{"formula": "thermal atomic layer deposition of copper on Cu(111) from copper acetylacetonate (Cu(acac)2) and O3", "case": "doses: 10 Pa for 2 s then 100 Pa for 10 s, with 5 s purges, acac: acetylacetonate", "xc": "a mean-field microkinetic model on r2SCAN+rVV10//rev-vdW-DF2 (worse than guessing on published processes)", "remark": "this model missed its lab check; the growth of metal is probably false, as such processes give oxides; the precursor already loosens a ligand as it lands; the model has no sink for the precursor's carbon, so any that stays limits growth; saturation is unsure, as dense layers rebuild the surface; self-limited growth", "net areal density of Cu atoms added per cycle at 200 °C [atoms/nm²]": 2.7, "net areal density of Cu atoms added per cycle at 300 °C [atoms/nm²]": 4.0}
{"formula": "near-interfacial O_i defect in the SiO2-on-Si(001) structure (model #2)", "case": "2.4 Å into the Si from interface 1, bonded to 2 Si at charge 0", "xc": "HISS", "remark": "one site in one model; shallow levels aren't counted", "Fermi-level-independent charge state within the band gap of Si [e]": 0.00}
{"formula": "freestanding (001)-oriented HfO2 thin film 6 cation layers thick, cut from the ferroelectric orthorhombic Pca2_1 phase", "case": "polar axis c, 1×2 cell, with 2 × (OH⁻ added on the positive face and H⁺ added on the negative face), doped with 1 Be for Hf and 1 O vacancy per 52 Å² cell, dopants in the outermost cation layer at the polarization's positive face", "xc": "one-shot HSE06 on r2SCAN+rVV10 orbitals and geometries", "remark": "the same calculation in r2SCAN+rVV10 missed its lab check; includes a lasting rearrangement of the host; includes a rearrangement of a face with the dopants in the middle", "energy change on moving Be from the film's middle to the site, negative if favorable [eV per Be]": -0.253}
{"formula": "the reaction cyclo[CCCH2CHCHCHCHCH]* → cyclo[CCCH2CCHCHCHCH]* + H* on Al/Cu-terminated θ-CuAl2(101)", "xc": "harmonic transition-state theory on rev-vdW-DF2", "remark": "this method missed its lab check on barriers", "log10(k1/s⁻¹), forward step, T = 200 °C": -3.1, "log10(k1/s⁻¹), forward step, T = 300 °C": -0.2, "log10(k1/s⁻¹), forward step, T = 400 °C": 1.8, "log10 of the site-normalized backward rate constant in s⁻¹ at unit coverages, 300 °C": 6.0}